First-principles data

According to DD-PBE0 on HSE06 geometries, a Zr-on-Al substitution neighboring a Ge-on-Al substitution (Zr(Al)–Ge(Al)) in AlN (charge -1, spin 1/2, about Cs symmetry, nucleus: Al with 4 N at 1.88 to 1.90 Å, 5.3 Å from the atom with the most spin, mean of 2 alike) (remark: the isotropic part lacks core polarization) has an isotropic hyperfine parameter a for ²⁷Al of 8.57 MHz and a ²⁷Al anisotropic hyperfine constant b (A∥ = a + 2b) of 0.59 MHz.
At the HSE06 level, a Mg-on-Al substitution neighboring a La-on-Al substitution (Mg(Al)–La(Al)) in alpha-Al2O3 (R-3c) (charge 0, spin 1/2, about C1 symmetry, nucleus: Al with 6 O at 1.79 to 2.00 Å, 1.97 Å from the atom with the most spin) (remark: the isotropic part lacks core polarization) shows an isotropic hyperfine parameter a for ²⁷Al of -14.4 MHz and a ²⁷Al anisotropic hyperfine constant b (A∥ = a + 2b) of 0.60 MHz.